First-principles data

Compound; Symmetry; Theory; Remark; Effective mass of electrons [mₑ]
HgP2; Pna21; DFT-r2SCAN; doubtful; 0.24
K2AgLiTeSe; I2_12_12_1; r2SCAN+D4; -; 0.21